Compound, System, Method, Remark, Bader charge of the reacting O atom at the transition state [e], Bader charge of the reacting H atom at the transition state [e]
"amorphous SiO2 dried to 1.4 free OH per nm², with strained Si atoms exposed", "reaction O-H* + Ge2H6 → O-GeH3* + GeH4, A = 1.45 nm² per cell", r²SCAN+rVV10, one patch of a glass that a learned potential made; the slab has a lower form, -1.46, 0.53